When a two-atom system of uncharged Fe and Xe in free space (lowest-energy state found, zero impact parameter, as a function of c.m. collision energy) is calculated with scalar-relativistic CCSD(T) (remark: not checked against measurements), the internuclear separation at closest approach for E = 10 eV is 1.717 Å, the internuclear separation at closest approach for E = 30 eV is 1.420 Å, the internuclear separation at closest approach for E = 300 eV is 0.873 Å and the internuclear separation at closest approach for E = 1000 eV is 0.624 Å.